Calculated properties

(11-20) AuCoO₂ surface [R-3m, #166], film 12.9 angstroms in thickness / HISS / ionization potential: 4.95 eV
Hf₂Ge [I4/mcm, #140], Cr_Ge, 1/8 substitution / HSE06 / density of states within about 0.4 eV of the Fermi level: 0.386 states/eV per atom / spin polarisation near the Fermi level: 6.63 % / net spin moment of the cell: 5.497 μB / largest spin moment on one atom: 3.595 μB
CaMg₃Nb₂N₆ [P1, #1] / MS1 / hole mass (harmonic mean over directions): 0.675 m_e / energy of mixing from Ca2NbN3 and Mg2NbN3 in the C2/c structure: 38.23 meV/atom
Ru₂Cl₅I [Amm2, #38], neutral Xeᵢ, 32-atom host supercell, chemical potentials taken from the elemental phases / r²SCAN+rVV10 / defect formation energy: 2.66 eV